Computed values

According to r2SCAN+SOC, the (110) surface of Zr2NbBi in P4/mmm (10.4 Å film) (remark: doubtful: it includes the strain energy of another functional's geometry) has a surface energy γ of 1.3 J m-2.
According to HISS, a (0 0 1)-oriented Zr$_2$TiO$_6$ surface in P4$_2$/mnm (14.1 Å thick layer) has a conduction band minimum below the vacuum level of 1.3 eV.
According to PET-MAD-S 1.6 (machine-learned potential), Ti$_2$Rh$_8$ZnIn$_3$Ga$_2$ in I4/mmm has a formation energy from the elements of -0.7 eV per atom.
According to r2SCAN+rVV10+SOC, Br$_{Te}$ in CoTe (cobalt(II) telluride) in P4/nmm (sublattice concentration 1/16) has an electronic density of states near the Fermi level (within about 0.4 eV) of 0.854 states/eV per atom.
According to vdW-DF-cx, FrK$_2$NbO$_4$ in I$\bar{4}$2m has an average electron effective mass of 0.51 m_0.
At the DFT-PBEsol level, a (10$\bar{1}$0)-oriented Ca$_2$PbBr$_6$ surface in P$\bar{3}$1m (6.3 Å thick layer) shows a conduction band minimum below the vacuum level of 2.7 eV.
According to DFT-r2SCAN, Zn$_{In}$ (next to 1 In and 11 Pd) in Pd$_{13}$In$_3$ in Amm2 (sublattice concentration 1/6) has a cell length a of 8.114 Å, a b of 7.577 Å, a lattice parameter c of 8.102 Å, a mean dopant–neighbour distance over the 12 closest atoms of 2.778 Å and a ΔV/V (per-atom volumes) of -1.155 %.
At the DFT-HSE06 level, a (1 0 0)-oriented PdAu$_2$In surface in I$\bar{4}$m2 (10.3 Å thick layer) shows a calculated energy band gap of 0.0 eV.
At the N12 level, a (1 0 0)-oriented BaMgAg surface in I4/mmm (9.4 Å thick layer) shows an E$_{vac}$ − E$_F$ of 2.5 eV.
According to HSE03, a (1 0 0)-oriented SrBe$_2$PAs surface in I4mm (5.6 Å thick layer) (remark: doubtful: it includes the strain energy of another functional's geometry) has a surface energy γ of 1.1 J m-2.
According to DFT-PBEsol, a (11$\bar{2}$0)-oriented SrAuP surface in P6$_3$/mmc (4.3 Å thick layer) has a valence band maximum below the vacuum level of 3.6 eV.
According to DFT-HSE06, SrCa$_5$Se$_6$ in C2/m has a calculated largest eigenvalue gap in the neighborhood of the Fermi level of 3.013 eV and a calculated occupied-unoccupied gap of 3.013 eV.